DFT results

tetragonal Al₅AgNi₄ (P4/mmm), neutral Ag vacancy defect, 40 atoms per supercell, pure elements as reference / DFT (PBEsol) / defect formation energy 0.65 eV